We ran optPBE-vdW on Co3NiB4 (Pm) and found that its E_form is -0.32 eV atom⁻¹.